Simulation summary

RuCl4(ads) → RuCl3(ads) + Cl(ads) on Ru(0001) at a CH3 precoverage of 5.9 nm⁻², lateral cell area: 1.02 nm² by harmonic transition-state theory on r²SCAN+rVV10//rev-vdW-DF2 (remark: the same calculation in rev-vdW-DF2 missed its lab check on clean surfaces' barriers; the saddle has no imaginary mode on a rigid slab; the layer rearranges into a higher form than its reference, and a lower one may exist; may be too fast, as any rise to the separated fragments isn't counted; may be bound too weakly, as this method favours another spin) -> log10 k_fwd (s⁻¹) at 200 °C 10.4, log10 k_fwd (s⁻¹) at 300 °C 10.8, log10 k_fwd (s⁻¹) at 400 °C 11.1, log₁₀ of the reaction probability per gas-surface collision at 300 °C, without blocking by the layer 0.0